Simulation summary

compound, symmetry, case, theory, D(E) averaged from about 0.4 eV below to about 0.4 eV above E_F [states/eV per atom]
hexagonal TaMoC₂, P6̄m2, "niobium at the tantalum position (Nb_Ta), 25% Nb", MS2, 0.518
eta-AuSn₄, Ccce, "silver at the gold position (Ag_Au), 16.7% Ag", PBE, 0.437
orthorhombic GeSi₅C₂, Pmm2, -, GFN1-xTB (tight binding), 0.049
monoclinic PtPd₃SiGe₃, Pm, -, r2SCAN, 0.270